{"compound": "AgLiCs₂Br₄", "space_group": "No. 99", "method": "N12", "computed band gap [eV]": 2.20}
{"compound": "Nb₂CuO₆", "system": "film, in (100) orientation,, around 11 Å in thickness, indices relative to the ordered structure's axes", "method": "HISS", "remark": "not the ground state", "computed band gap [eV]": 4.10}
{"compound": "Sn₄Cu₂Ni(001) slab", "space_group": "No. 12", "system": "10.3 Å thick film", "method": "HSEsol", "computed band gap [eV]": 0.00}
{"compound": "AgAuInAlTe4", "space_group": "C2", "method": "optB88-vdW", "computed band gap [eV]": 0.00}
{"compound": "IrBa₂O₆(110) slab", "space_group": "No. 225", "system": "11.4 Å thick film", "method": "DFT (LDA)", "computed band gap [eV]": 0.00}
{"compound": "CaAuZn2", "space_group": "P21/m", "method": "AM05", "computed band gap [eV]": 0.00}
{"compound": "MgLiKO₂", "space_group": "No. 12", "method": "HISS", "computed band gap [eV]": 6.02}
{"compound": "Ga₂Y₄O", "space_group": "No. 139", "method": "DFT-HSE06", "computed band gap [eV]": 0.00}
{"compound": "ScSbSe₂Te", "space_group": "No. 8", "method": "mBEEF", "computed band gap [eV]": 0.43}
{"compound": "NiInSb(110) slab", "space_group": "No. 216", "system": "6.6 Å thick film", "method": "DFT-HSE06", "computed band gap [eV]": 0.00}
{"compound": "HgAgRbTe₂(100) slab", "space_group": "No. 12", "system": "13.7 Å thick film", "method": "DFT (LDA)", "computed band gap [eV]": 0.22}
{"compound": "Al₂ScY", "space_group": "No. 123", "method": "WC", "computed band gap [eV]": 0.00}
{"compound": "YbCsI₃(001) slab", "space_group": "No. 62", "system": "8.3 Å thick film", "method": "DFT-HSE06", "remark": "4f levels left out", "computed band gap [eV]": 4.83}
{"compound": "Zr₃ON", "space_group": "No. 161", "method": "DFT-HSE06", "computed band gap [eV]": 0.00}
{"compound": "Cu₂NiPd₃(110) slab", "space_group": "No. 123", "system": "6.2 Å thick film", "method": "HISS", "computed band gap [eV]": 0.00}
{"compound": "Co₂PrSi₂", "space_group": "No. 139", "method": "LDA+U", "computed band gap [eV]": 0.00}